{"formula": "fcc Cu(111)/TaN(111)/fcc Cu(111) junction with 7 atomic layers of N-terminated rock-salt TaN", "case": "listed from the bottom up, matched at 13:9:13 surface cells, strained by up to 1.5%, each crystal's close-packed rows turned from the last one's by 14° then 14°, the two leads aligned", "xc": "DFT (r2SCAN)", "remark": "an idealized interface; a layer is distorted or partly rebuilt", "net Bader charge per unit area of the lower Cu [e/nm²]": -2.0, "TaN net Bader charge per unit interface area [e/nm²]": 3.1, "Q_Bader/A of the upper Cu [e/nm²]": -1.2}